Computed values

- Pt1 Ta1 V2 [Ama2, orthorhombic]: SCAN+rVV10 (remark: doubtful: it includes the strain energy of another functional's geometry) formation energy -0.61 eV per atom
- Co5 Mo3 [Cmmm, orthorhombic]: optB88-vdW (remark: doubtful: it includes the strain energy of another functional's geometry) formation energy 0.02 eV per atom
- Ag3 Al2 Ga1 S6 [P31m, trigonal]: vdW-DF3-opt2 formation energy -0.71 eV per atom
- Al1 La5 Mg4 [P4/mmm, tetragonal]: PET-OMat-S (machine-learned potential) formation energy -0.16 eV per atom
- Al2 B2 Ba1 O7 [R32, rhombohedral]: r2SCAN meta-GGA formation energy -3.11 eV per atom
- Ni3 Ru5 [P3m1, trigonal]: r2SCAN meta-GGA formation energy 0.12 eV per atom
- Hf2 S10 Sn2 Zr1 [Cm, monoclinic], ultrathin sheet, layer number N = 1: GAM (remark: doubtful: it includes the strain energy of another functional's geometry) formation energy -0.73 eV per atom
- Al1 La2 Si1 [Pmc21, orthorhombic]: DFT-LDA (remark: doubtful: it includes the strain energy of another functional's geometry) formation energy -0.56 eV per atom